First-principles data

1. clean Cu(111), inhibitor layer of 2,2,6,6-tetramethyl-3,5-heptanedione (enol) (bound by Hthd → C11H19O2* + ½ H2), supercell area of 1.48 nm²: optB88-vdW//r2SCAN+rVV10 (remark: r2SCAN+rVV10 missed its lab check on layers' densities and losses) incremental reaction energy per molecule from 0 to 0.7 molecules per nm² -0.68 eV, incremental reaction energy per molecule from 0.7 to 1.3 molecules per nm² -0.72 eV, incremental reaction energy per molecule from 1.3 to 2 molecules per nm² 0.27 eV